ordered In₀.₂₅Al₀.₇₅Sb (P-43m, cubic) | r²SCAN and r²SCAN+rVV10 (remark: signs depend on the cell's orientation) | electrons' part of the Pockels coefficient (r41) -3.02 pm/V
alpha-Li₂O, at 600 kelvin | DFT (r2SCAN) | frequency below which heat is carried (50%) 248 cm-1 | frequency below which heat is carried (90%) 473 cm-1
wurtzite InN | r²SCAN + spin-orbit coupling (remark: The undoped crystal's own electrons and holes change the coefficient by 10 μV/K or more up to 10¹⁹ per cm³ at 300 K, up to 10²⁰ at 600 K and up to 10²⁰ at 900 K, and the second set's often at heavier doping and lower temperature too. Those values, of which some even have their sign reversed, hang on the gap, and on giving electrons and holes the same relaxation time. r2SCAN usually makes a gap too narrow. HSE06 gives these bands a gap of 0.68 eV) | undoped Seebeck coefficient with scattering by density of states (300 K) -40 μV/K | undoped Seebeck coefficient with scattering by density of states (600 K) -22 μV/K | undoped Seebeck coefficient with scattering by density of states (900 K) -20 μV/K
NiMgO₃ (R-3, rhombohedral) | r²SCAN+U | highest polar longitudinal frequency 709 cm-1